First-principles data

compound	symmetry	theory	lowest optical-branch frequency at the BZ center (negative for an imaginary mode) [cm-1]
Sc$_{3}$Fe$_{2}$Cu	P4/mmm, #123	MACE-MPA-0 (machine-learned potential)	74.97
AuZnGa$_{2}$	Cmcm, #63	DFT-HSE06	55.77
LaAu3O4	Pm-3n	SevenNet-0 (machine-learned potential)	-167.7
Pd$_{4}$PtNi$_{5}$	C2/m, #12	EAM (force field)	66.49